DFT results

Task: estimate the PBE spin-spin tensor result for NV⁻ in 3C-SiC with side C at (+1.2, +2, −2)% strain.
Answer: fine-structure parameter D 1331 MHz and E (ZFS) 600 MHz

Task: estimate the VASP (PBE) result for the NV⁻ center in diamond with three Si atoms at cap sites under (+1.8, +1.8, 0)% strain.
Answer: fine-structure parameter D 2303 MHz, E (ZFS) 0.568 MHz, ¹³C Fermi contact term at C1 74.9 MHz and anisotropic hyperfine constant b of ¹³C at C1 26.2 MHz

Task: estimate the PBE spin-spin tensor result for VV⁰ (side Ge) in cubic SiC at strain ε = (−0.5, +1.4, −1)%.
Answer: fine-structure parameter D 1533 MHz